First-principles data

| crystal | symmetry | theory | result |
|---|---|---|---|
| F6FeMnZn | No. 102 | r²SCAN+U | maximal altermagnetic spin-splitting energy 0.36 eV; avg. altermagnetic splitting ΔE_avg 0.064 eV; altermagnetic (AM) stabilisation energy ΔE = min(E_non-AM) − min(E_AM) 0.9 meV per magnetic atom |
| CoDy2O6Tc | No. 11 | r²SCAN | maximal altermagnetic spin-splitting energy 0.12 eV; avg. altermagnetic splitting ΔE_avg 0.016 eV; altermagnetic (AM) stabilisation energy ΔE = min(E_non-AM) − min(E_AM) 8.3 meV per magnetic atom |
| As2Fe3O12Sb | No. 109 | r²SCAN+U | maximal altermagnetic spin-splitting energy 0.46 eV; avg. altermagnetic splitting ΔE_avg 0.121 eV |
| AgF2 | Cmce | r²SCAN+rVV10 | maximal altermagnetic spin-splitting energy 0.18 eV; avg. altermagnetic splitting ΔE_avg 0.041 eV; altermagnetic (AM) stabilisation energy ΔE = min(E_non-AM) − min(E_AM) 0.0 meV per magnetic atom |
| F4Mn2O2Ti | No. 102 | r²SCAN+U | maximal altermagnetic spin-splitting energy 0.26 eV; avg. altermagnetic splitting ΔE_avg 0.054 eV; altermagnetic (AM) stabilisation energy ΔE = min(E_non-AM) − min(E_AM) 0.1 meV per magnetic atom |
| Cu2O4SrZn | No. 123 | r²SCAN | maximal altermagnetic spin-splitting energy 0.30 eV; avg. altermagnetic splitting ΔE_avg 0.083 eV; altermagnetic (AM) stabilisation energy ΔE = min(E_non-AM) − min(E_AM) 16.3 meV per magnetic atom |
| chalcopyrite AgFeSe2 | - | r²SCAN | maximal altermagnetic spin-splitting energy 0.18 eV; altermagnetic (AM) stabilisation energy ΔE = min(E_non-AM) − min(E_AM) 69.1 meV per magnetic atom |
| CuF6Pd2 | No. 136 | r²SCAN | maximal altermagnetic spin-splitting energy 0.25 eV; avg. altermagnetic splitting ΔE_avg 0.086 eV; altermagnetic (AM) stabilisation energy ΔE = min(E_non-AM) − min(E_AM) 0.8 meV per magnetic atom |
| MnNiSe2 | No. 51 | r²SCAN | maximal altermagnetic spin-splitting energy 0.63 eV; avg. altermagnetic splitting ΔE_avg 0.128 eV; altermagnetic (AM) stabilisation energy ΔE = min(E_non-AM) − min(E_AM) 40.3 meV per magnetic atom |
| Cl2CrCsF | No. 9 | r²SCAN+U+rVV10 | maximal altermagnetic spin-splitting energy 0.19 eV; avg. altermagnetic splitting ΔE_avg 0.032 eV; altermagnetic (AM) stabilisation energy ΔE = min(E_non-AM) − min(E_AM) 6.9 meV per magnetic atom |
| H2NiO2 | No. 8 | r²SCAN+U+rVV10 | maximal altermagnetic spin-splitting energy 0.67 eV; avg. altermagnetic splitting ΔE_avg 0.073 eV; altermagnetic (AM) stabilisation energy ΔE = min(E_non-AM) − min(E_AM) 3.9 meV per magnetic atom |
| Cl5FeTl3 | No. 97 | r²SCAN+U+rVV10 | maximal altermagnetic spin-splitting energy 0.08 eV; avg. altermagnetic splitting ΔE_avg 0.010 eV; altermagnetic (AM) stabilisation energy ΔE = min(E_non-AM) − min(E_AM) 0.3 meV per magnetic atom |
| Mn2MoO5 | No. 141 | r²SCAN+U | maximal altermagnetic spin-splitting energy 0.16 eV; avg. altermagnetic splitting ΔE_avg 0.041 eV; altermagnetic (AM) stabilisation energy ΔE = min(E_non-AM) − min(E_AM) 1.9 meV per magnetic atom |
| Cl5FV2 | No. 43 | r²SCAN | maximal altermagnetic spin-splitting energy 0.09 eV; avg. altermagnetic splitting ΔE_avg 0.021 eV; altermagnetic (AM) stabilisation energy ΔE = min(E_non-AM) − min(E_AM) 4.2 meV per magnetic atom |
| CaMnP2Sr | No. 9 | r²SCAN | maximal altermagnetic spin-splitting energy 0.24 eV; avg. altermagnetic splitting ΔE_avg 0.035 eV; altermagnetic (AM) stabilisation energy ΔE = min(E_non-AM) − min(E_AM) 31.0 meV per magnetic atom |
| InOsO4 | P-421m | r²SCAN | maximal altermagnetic spin-splitting energy 0.34 eV; avg. altermagnetic splitting ΔE_avg 0.064 eV; altermagnetic (AM) stabilisation energy ΔE = min(E_non-AM) − min(E_AM) 5.0 meV per magnetic atom |
| AsMn2O5 | No. 15 | r²SCAN | maximal altermagnetic spin-splitting energy 0.29 eV; avg. altermagnetic splitting ΔE_avg 0.072 eV; altermagnetic (AM) stabilisation energy ΔE = min(E_non-AM) − min(E_AM) 0.0 meV per magnetic atom |
| FeBrF2 | P42/mnm | r²SCAN+U | maximal altermagnetic spin-splitting energy 0.59 eV; avg. altermagnetic splitting ΔE_avg 0.088 eV; altermagnetic (AM) stabilisation energy ΔE = min(E_non-AM) − min(E_AM) 2.9 meV per magnetic atom |
| CoCsO2 | No. 122 | r²SCAN | maximal altermagnetic spin-splitting energy 0.11 eV; avg. altermagnetic splitting ΔE_avg 0.012 eV; altermagnetic (AM) stabilisation energy ΔE = min(E_non-AM) − min(E_AM) 31.6 meV per magnetic atom |
| Mn2NbN3 | Cmc21 | r²SCAN | maximal altermagnetic spin-splitting energy 0.17 eV; avg. altermagnetic splitting ΔE_avg 0.028 eV; altermagnetic (AM) stabilisation energy ΔE = min(E_non-AM) − min(E_AM) 12.0 meV per magnetic atom |
| ramsdellite MnO2 | - | r²SCAN+U | maximal altermagnetic spin-splitting energy 0.24 eV; avg. altermagnetic splitting ΔE_avg 0.028 eV; altermagnetic (AM) stabilisation energy ΔE = min(E_non-AM) − min(E_AM) 7.1 meV per magnetic atom |
| MnTcF6 | P2/c | r²SCAN | maximal altermagnetic spin-splitting energy 0.04 eV; avg. altermagnetic splitting ΔE_avg 0.010 eV; altermagnetic (AM) stabilisation energy ΔE = min(E_non-AM) − min(E_AM) 6.2 meV per magnetic atom |
| GeO4Re | No. 109 | r²SCAN | maximal altermagnetic spin-splitting energy 0.79 eV; avg. altermagnetic splitting ΔE_avg 0.151 eV; altermagnetic (AM) stabilisation energy ΔE = min(E_non-AM) − min(E_AM) 77.0 meV per magnetic atom |
| Cl2Cu | No. 9 | r²SCAN+rVV10 | maximal altermagnetic spin-splitting energy 0.31 eV; avg. altermagnetic splitting ΔE_avg 0.081 eV; altermagnetic (AM) stabilisation energy ΔE = min(E_non-AM) − min(E_AM) 1.6 meV per magnetic atom |